Calculated properties

crystal  space group  theory  number of electrons in occupied 6s states per Tl atom  centroid of the occupied Tl 6s PDOS (E_VBM = 0) [eV]  number of electrons in occupied 6p states per Tl atom  number of electrons in occupied 6d states per Pu atom  number of electrons in occupied 5f states per Pu atom  centroid of the occupied Pu 5f PDOS (E_VBM = 0) [eV]
Tl2SrPuCl8  P-1  r²SCAN+U  1.9  -2.85  0.7  2.2  4.8  -2.22